First-principles data

crystal & space group & method & modulus of elasticity in shear [GPa] & Young's modulus E [GPa] \\
\hline
LaPdPt2 & R-3m & GGA-PBEsol & 56 & 151 \\
AuBaCu & P6$_{3}$/mmc, no. 194 & r²SCAN+rVV10 & 22 & 57 \\
Ag$_{2}$HfO$_{3}$ & P6$_{3}$/mcm, no. 193 & r²SCAN & 24 & 66 \\
CoPt3 & Pm-3m & r²SCAN & 97 & 257 \\
Al$_{4}$As$_{4}$MgTe & Pmn2$_{1}$, no. 31 & r²SCAN+rVV10 & 34 & 88 \\
Al$_{4}$Cs$_{2}$NiSi$_{2}$ & I4/mmm, no. 139 & r²SCAN+rVV10 & 27 & 64 \\
Nd2NiSn & Cmcm & GGA-PBEsol & 24 & 64 \\
N$_{2}$Na$_{2}$OSn$_{3}$ & Cm, no. 8 & r²SCAN+rVV10 & 23 & 61 \\
BiSeTh$_{2}$ & R-3m, no. 166 & r²SCAN+rVV10 & 33 & 89 \\
BMn$_{3}$ & P4$_{2}$/n, no. 86 & r²SCAN & 119 & 278 \\
Li$_{3}$NbS$_{8}$Zn$_{4}$ & P2, no. 3 & r²SCAN & 22 & 56 \\
ZnBeTe2 & Pmn21 & r²SCAN & 31 & 79 \\
fergusonite lutetium orthotantalate & C2/c, no. 15 & r²SCAN & 79 & 207 \\
Li$_{6}$O$_{7}$Zr$_{2}$ & C2/c, no. 15 & r²SCAN & 71 & 178 \\
Fe$_{3}$Mn$_{2}$Sb$_{4}$ & P4$_{2}$/m, no. 84 & GGA-PBEsol & 27 & 72 \\
Hf$_{2}$N$_{3}$ & Ia-3, no. 206 & r²SCAN & 68 & 186 \\